Computed values

Si(001)-(2×1):H surface with SB steps of the rebonded type, bare only at the reaction site, reaction PH3(g) → PH2* + H* (dissociative adsorption) at the two atoms of the upper terrace's last dimer (bare Si and bare Si), lateral cell area of 4.73 nm² | transition-state theory on HSE06-D3(BJ)//r2SCAN+rVV10 with a ωB97M-V cluster correction (remark: r2SCAN+rVV10 missed its lab check on barriers) | log10 of the reaction rate per free site in s⁻¹ from the gas at 1 Torr and 400 °C 3.0 | log10 of the reaction rate per free site in s⁻¹ from the gas at 1 Torr and 600 °C 2.9 | log10 of the reaction rate per free site in s⁻¹ from the gas at 1 Torr and 800 °C 2.9 | log10 of the reaction rate per free site in s⁻¹ from the gas at 1 Torr and 1000 °C 2.9 | log10 of the rate constant in s⁻¹ from the adsorbed state at 400 °C 7.3 | log10 of the rate constant in s⁻¹ from the adsorbed state at 600 °C 8.5